| compound | space group | system | theory | remark | result |
|---|---|---|---|---|---|
| monoclinic B6As5Sb | Cm | +2% (001) biaxial strain | GFN1-xTB (tight binding) | - | mean electron effective mass 0.37 electron masses |
| monoclinic Hg2InAlCl4 | Cm | - | PET-OMat-S (machine-learned potential) | doubtful: it relaxed to a cell whose proportions differ from the given one's by over 8% | lowest optical phonon at the zone centre (negative if imaginary) 12.17 cm⁻¹ |
| trigonal Tl2Te | P-3m1 | - | DFT-PBEsol | - | elastic constant C44 21.03 GPa; Poisson's ratio (Hill average) 0.283; longitudinal speed of sound in a polycrystal 2.077 km/s; transverse speed of sound in a polycrystal 1.142 km/s; elastic Debye temperature 117.4 K |
| Mo4Ru5Al | P4/mmm | - | DFT (r2SCAN) | - | lattice constant a 2.826 Å; lattice constant c 17.99 Å; density 10.59 g/cm³; mean distance to the nearest neighbour 2.671 Å |
| Cd2MgSe2Te | P3m1 | - | DFT (LDA) | - | calculated band gap 0.57 eV |
| monoclinic CrPd2 | P21/m | +1.2% (001) biaxial strain | DFT (r2SCAN) | - | density of states within about 0.4 eV of the Fermi level 0.968 states/eV per atom; largest spin moment on one atom 3.414 μB |
| rhombohedral BiInCl6 | R-3 | - | PET-OMat-S+D3(BJ) (machine-learned potential) | - | lowest optical phonon at the zone centre (negative if imaginary) 59.30 cm⁻¹ |
| hexagonal LuHI2 | P63/mmc | - | rev-vdW-DF2 | - | mean electron effective mass 0.60 electron masses |
| hexagonal Ba3As2Sb | P-62m | -3.6% (10-10) biaxial strain | DFT (r2SCAN) | - | volume 37.4 Å³ per atom |
| TiVGe | I4/mmm | - | WC | doubtful: it includes the strain energy of another functional's geometry | formation energy -0.61 eV per atom |
| tetragonal HfFeIr2 | P4/mmm | - | hybrid DFT (HSE06) | doubtful: the cell isn't fully relaxed; without LO-TO splitting | highest zone-center phonon frequency 227 cm⁻¹ |
| epsilon-TeI4 | - | -2.4% (001) biaxial strain | HSE06+D3 | doubtful: the step to a band edge, which was taken from another method's bands, may not hold here | calculated smallest direct gap 2.433 eV |